First-principles data

Task: estimate the r2SCAN (our DFT code, on VASP's structure) result for P for Si in plane 4 (site 2, with 4 Si as neighbours) at a contact of amorphous Co0.50Si0.50 on Si, sample 2.
Answer: E_seg relative to the bulk -0.57 eV and electron injection barrier shift -0.840 eV